Calculated properties

Task: estimate the HSE06 result for a rhodium-for-silicon substitution in β-Si3N4 [P6_3/m].
Answer: closest rhodium–nitrogen distance, charge state -2 1.99 Å, Rh displacement from the ideal lattice site, charge state -2 0.19 Å, closest rhodium–nitrogen distance, charge state -4 2.04 Å, Rh displacement from the ideal lattice site, charge state -4 0.68 Å, closest rhodium–nitrogen distance, charge state -5 2.02 Å and Rh displacement from the ideal lattice site, charge state -5 0.74 Å